crystal	system	method	remark	Bader charge on the reacting Mo atom in the transition state [e]	Bader charge on the reacting Hf atom in the transition state [e]	Bader charge on the reacting N atom in the transition state [e]
clean Mo(110) surface	reaction Hf(NMe2)4 → Hf(NMe2)3* + NMe2* (Hf(NMe2)4 = tetrakis(dimethylamido)hafnium) at a full inhibitor layer of acetic acid (bound by AcOH → C2H3O* + O* + ½ H2; 3.9 per nm²), 1.54 nm² cell	r²SCAN+rVV10	an unconfirmed saddle	0.74	2.49	-1.20